[r2SCAN+rVV10 with HSE06 band edges] P63/mmc NiAs(10-10) on P-4m2 InGaAs2(100) [zincblende (110)] (remark: this method failed a lab check: a barrier's change between two metals on one substrate): n-type SBH = 0.09 eV, p-type SBH = 0.47 eV